CaMg2Se3 (Immm) was studied in LDA (remark: doubtful: it includes the strain energy of another functional's geometry), where its E_form equals -1.53 eV atom⁻¹. LiSc2TaO6 (R3, rhombohedral) was studied in AM05 (remark: doubtful: it includes the strain energy of another functional's geometry), where its E_form equals -3.07 eV atom⁻¹. Within r²SCAN, ordered In0.5Al0.5S (P-1, triclinic) (remark: doubtful: it includes the strain energy of another functional's geometry) is found to have an E_form of -0.97 eV atom⁻¹. Within HSE, Cu2GaAlTe4 (I-4, tetragonal) (remark: doubtful: it includes the strain energy of another functional's geometry) is found to have an E_form of -0.46 eV atom⁻¹. Within RPA@r2SCAN, Ba2AgAs (Fm-3m, cubic) is found to have an E_form of -0.84 eV atom⁻¹. Within HSE, Zr2Au3 (P4/nmm) is found to have an E_form of -0.61 eV atom⁻¹. Within r²SCAN, Sn2Zn2S3Se (P3m1) is found to have an E_form of -0.55 eV atom⁻¹. ordered Ge0.875Si0.125 (R3m, rhombohedral) was studied in PET-OMat-S (machine-learned potential), where its E_form equals 0.01 eV atom⁻¹. GaAlPSb (P-4m2, tetragonal) was studied in PET-MAD-S 1.6+D3(BJ) (machine-learned potential), where its E_form equals -0.34 eV atom⁻¹. Within r²SCAN, Y2HfTi3Ir4 (C222) is found to have an E_form of -0.90 eV atom⁻¹. Within MACE-MPA-0+D3(BJ) (machine-learned potential), Al2ZnSnN4 (Pm, monoclinic) is found to have an E_form of -0.76 eV atom⁻¹. HfSn2GeO8 (C2/m) was studied in OFR2, where its E_form equals -2.18 eV atom⁻¹. Ga4SnSb2Se (I-42m) was studied in HSE, where its E_form equals -0.26 eV atom⁻¹. Within PET-MAD-S 1.6 (machine-learned potential), Cs2K2BeBi2 (R-3m, rhombohedral) is found to have an E_form of -0.41 eV atom⁻¹. Within vdW-DF2, Ni2Sn3 (P-3m1, trigonal) is found to have an E_form of 0.06 eV atom⁻¹. ZnS (I4/m, tetragonal) was studied in HSE (remark: doubtful: it includes the strain energy of another functional's geometry), where its E_form equals -0.82 eV atom⁻¹. Measurements on ZnS (phase not stated) find a formation enthalpy of -206 kJ/mol (298 K).